## Al3B2P2As3 (R3m), -1% (11-20) biaxial strain
MACE-MPA-0 (machine-learned potential) results
energy relative to the unstrained structure: 1.822 meV atom⁻¹
⟨σ∥⟩ (tension positive): -1.561 GPa